[rev-vdW-DF2] SiH3/Rh(111) with 1.3 acac nm⁻² preadsorbed, 1.57 nm² cell, acac: acetylacetonate (remark: a bond is so stretched that an adsorbate may be little more than its pieces; an adsorbed state may be short-lived): shortest bond from adsorbate Si to surface Rh = 2.28 Å, shortest bond from adsorbate H to surface Rh = 1.61 Å, Si-H bond length within the adsorbate = 1.50 Å